Computed values

* SnGa$_{3}$Ba (I4mm, No. 107): PET-OMAD-S (machine-learned potential) V/N 24.3 Å3/atom
* Sc2SnSiO7 (Cm): PBEsol V/N 12.8 Å3/atom
* CsKBrI (R3m), +1% uniaxial strain along [0001]: r²SCAN V/N 46.7 Å3/atom
* Zn$_{2}$TiSb (P4/mmm, No. 123): r2SCAN+SOC V/N 17.1 Å3/atom
* Al$_{2}$CaTe$_{4}$ (I422, No. 97): PBEsol V/N 30.3 Å3/atom
* SiSn (R$\bar{3}$m, No. 166), +0.5% uniaxial strain along [0001]: r²SCAN V/N 27.2 Å3/atom
* GaNaGeSe$_{4}$ (I$\bar{4}$, No. 82): SCAN V/N 27.9 Å3/atom
* SnMo$_{2}$N (P6$_{3}$/mmc, No. 194): r²SCAN V/N 14.8 Å3/atom